{"formula": "a-InGaZnO4", "case": "Zn atom (bonded to 5 O; 3.58 Å from the defect) at interstitial H (charge +1; as a hydroxyl; nearest metals Zn at 2.5 Å, In at 2.6 Å, Ga at 3.0 Å, In at 3.0 Å and In at 3.2 Å)", "xc": "r2SCAN", "remark": "not checked against measurements; a learned potential made the glass; includes a lasting rearrangement of the glass; without the cell's charged background, about 0.2 eV higher per unit of positive charge; with the core hole its sign may differ", "Zn 1s binding energy shift in the initial-state approximation, relative to the Zn mean in the pristine film [eV]": 0.03, "initial-state Zn 1s core-level shift (CLS) from the same atom's binding energy in the pristine structure [eV]": -0.01}